First-principles data

We ran r2SCAN+rVV10 on a top Mn atom (originally bonded to 5 Cl) carrying 2 NMe2 (the surface has 2 Cl fewer) on MnCl$_2$(10$\bar{1}$4) (simulation cell with a 1.58 nm² cross-section parallel to the surface) and found that its Bader charge q of the manganese atom is 1.39 e, its combined Bader charge of the ligands is -1.21 e, its displacement of the Mn atom toward the vacuum is 0.31 Å, its shortest bond length between the Mn atom and the surface is 2.51 Å and its N$_b$(Mn–surface), remaining is 3.

We ran r2SCAN+rVV10 on Mn$_{Al}$ in tetragonal ordered Ga$_{0.5}$Al$_{0.5}$Sb (P$\bar{4}$m2) (chemically ordered alloy) and found that its Bader charge of the Mn atom in charge state 0 is 0.74 e and its Bader charge of the Mn atom in charge state -1 is 0.75 e.